DFT results

According to ωB97M-V//ωB97X-D3(BJ), gaseous TaCl2(NH2) (name: amidodichlorotantalum) (remark: a ground state's spin is unsure) has a Ta 5d weight in the excess-electron MO of the relaxed anion of 54 %, a Ta 6s weight in the excess-electron MO of the relaxed anion of 39 %, a proportion of the additional electron's orbital in the relaxed negative ion not described by the free atoms' occupied shells of 5 % and a r_rms (added-electron orbital, anion at its optimized geometry) of 2.1 Å.
According to ωB97M-V//ωB97X-D3(BJ), gaseous Ta(NtBu)(NH2)3 (name: triamido(tert-butylimido)tantalum) (remark: the ion is at best metastable) has a Ta 5d weight in the excess-electron MO of the relaxed anion of 68 %, a Ta 6s weight in the excess-electron MO of the relaxed anion of 13 %, a H 1s weight in the excess-electron MO of the relaxed anion of 8 %, a proportion of the additional electron's orbital in the relaxed negative ion not described by the free atoms' occupied shells of 5 % and a r_rms (added-electron orbital, anion at its optimized geometry) of 1.9 Å.
According to ωB97M-V//ωB97X-D3(BJ), gaseous Ta(NtBu)H (name: (tert-butylimido)hydridotantalum) has a Ta 5d weight in the excess-electron MO of the relaxed anion of 85 %, a Ta 6s weight in the excess-electron MO of the relaxed anion of 12 % and a r_rms (added-electron orbital, anion at its optimized geometry) of 1.5 Å.
According to ωB97M-V//ωB97X-D3(BJ), gaseous TaF4(NHMe) (name: tetrafluoro(methylamido)tantalum) has a Ta 5d weight in the excess-electron MO of the relaxed anion of 72 %, a F 2p weight in the excess-electron MO of the relaxed anion of 13 %, a proportion of the additional electron's orbital in the relaxed negative ion not described by the free atoms' occupied shells of 8 % and a r_rms (added-electron orbital, anion at its optimized geometry) of 1.5 Å.